Within PBE, AgBrSeSr (P4/nmm) is found to have a conduction-band effective mass of 0.19 m_0.
Within PBE, CuGaNaS₃ (Imm2) (in the NaCuInS₃ lattice) is found to have an average nearest-neighbor distance ⟨d_NN⟩ of 2.424 Å and an average distance from the Ga site to its 7 nearest neighbors of 2.792 Å.
Ge3C2Si (P63/mmc) was studied in PET-OMAD-S (machine-learned potential) (remark: without LO-TO splitting), where its highest optical phonon frequency at Γ equals 364 cm⁻¹.
Within PBE+D3(BJ), W4S3Se5 (Cm) (+1.5% uniaxial strain along [010]) is found to have a calculated electronic band gap of 0.8 eV.
Within GW (G0W0@PBEsol), B2 IRb is found to have a calculated direct gap E_g,dir of 5.545 eV. Experiment gives IRb (Fm-3m) a band gap of 6.37 eV.
Within LDA, body-centered tetragonal Sn (I4/mmm) (-2.4% isotropic strain within the (110) plane) is found to have a density of electronic states g(E) within roughly 0.2 eV on either side of the Fermi level of 0.518 states/eV per atom, an avg. Fermi velocity v_F of 15.54 10⁵ m/s and an average in-plane normal stress (+ tensile, − compressive) of -1.248 GPa.
Within BLYP, hexagonal O₃W (P6/mmm) is found to have a bulk modulus K of 171 GPa. In the lab, O3W (P21/c) shows a bulk modulus of 27 GPa.
HgLa₂PbSi₂ (Imm2) (uniaxial strain ∥ [100]: +0.75%) was studied in PBEsol, where its volume per atom equals 25 Å^3/atom.
FeCoPdNi (Pmmm) (+1.5% uniaxial strain along [010]) was studied in PBEsol, where its density of electronic states g(E) within roughly 0.2 eV on either side of the Fermi level equals 0.767 states/eV per atom, its near-E_F spin polarization equals -62.36 %, its largest atomic spin magnetic moment equals 2.907 μ_B, its E(ε) − E(0) equals 1.079 meV/atom and its uniaxial tensile stress (negative in compression) equals 2.281 GPa.
Within PBE, Hf2NbTiO8 (P-42m) (+1.6% uniaxial strain along [001]) is found to have a volume per atom of 11 Å^3/atom.
Hf₂O₉SnSr₃ (P3̄m1) (+0.8% isotropic strain within the (0001) plane) was studied in WC, where its calculated electronic band gap equals 4.1 eV.
As₄Cl₃P₃ (Pc) (+2.25% isotropic strain within the (001) plane) was studied in PBE+D3(BJ), where its a-axis lattice constant equals 3.764 Å, its unit-cell parameter b equals 10.19 Å, its c-axis lattice parameter equals 13.16 Å, its density equals 3.372 g/cm³, its average nearest-neighbor distance ⟨d_NN⟩ equals 2.307 Å and its smallest first-neighbour distance of chlorine equals 2.249 Å.
BaCaHfO₆Zr (Pm) (uniaxial strain ∥ [100]: +3%) was studied in r2SCAN, where its distance from oxygen to the furthest atom in its first coordination sphere equals 2.278 Å and its average transverse strain equals -0.605 %.
Within MACE-MPA-0 (machine-learned potential), Hf2TaC2N (P-3m1) is found to have a volume per atom of 12 Å^3/atom.
Within PBE+D3(BJ), KGaSe2 (I-42d) (+2.4% biaxial strain in the (001) plane) is found to have a calculated electronic band gap of 1.6 eV.
CdI2-type HfS₂ (applied [11̄00]–[0001] shear of +0.75%) was studied in HSE06@PBE, where its calculated direct gap E_g,dir equals 2.795 eV.
Within PBEsol, NbSi5C6 (P3m1) (-0.8% biaxial strain in the (0001) plane) is found to have an a-axis lattice constant of 3.091 Å, a c-axis lattice parameter of 15.69 Å, a density of 3.905 g/cm³, an average nearest-neighbor distance ⟨d_NN⟩ of 1.899 Å, a smallest first-neighbour distance of silicon of 1.882 Å and a distance from silicon to the furthest atom in its first coordination sphere of 1.919 Å.
CsLaFeTaO6 (F-43m) was studied in PBE, where its volume per atom equals 14 Å^3/atom.
Within LDA, CaIn₂ (P6₃/mmc) (under biaxial strain of +2.4% in the (0001) plane, other dimensions fixed) is found to have a density of electronic states g(E) within roughly 0.2 eV on either side of the Fermi level of 0.205 states/eV per atom, an E(ε) − E(0) of 12.31 meV/atom and an average in-plane normal stress (+ tensile, − compressive) of 3.031 GPa.
Within PBEsol, Cs₂GeI₆Pb (Fm3̄m) is found to have a hole eff. mass (directional harmonic avg.) of 0.072 m_0.
A free-standing 2D crystal of BiGeSbTe₄ was studied in PBEsol, where its a-axis lattice constant equals 4.229 Å, its average nearest-neighbor distance ⟨d_NN⟩ equals 2.971 Å and its height difference Δz between the highest and lowest atoms equals 11.03 Å.
Within r2SCAN, MoO₁₀V₂W (P4̄) (uniaxial strain ∥ [100]: -1%) is found to have a magnetization M of 0.1 Bohr magnetons per atom.
GeSn (P6₃mc) (uniaxially strained by +2.4% along [0001], zero transverse strain) was studied in r2SCAN, where its density of electronic states g(E) within roughly 0.2 eV on either side of the Fermi level equals 0.023 states/eV per atom, its E(ε) − E(0) equals 6.200 meV/atom and its uniaxial tensile stress (negative in compression) equals 2.834 GPa.
ZrTi2Cd2Sn2 (Fmmm) was studied in PBEsol, where its density of electronic states g(E) within roughly 0.2 eV on either side of the Fermi level equals 0.796 states/eV per atom.